DFT results

## TiTaO3N [P21]
r2SCANh results
volume: 10.1 Å³ per atom

## Li<sub>2</sub>Si<sub>13</sub>C<sub>13</sub> [No. 160]
PBEsol results
density: 2.97 g/cm³
energy above competing phases: 38 meV/atom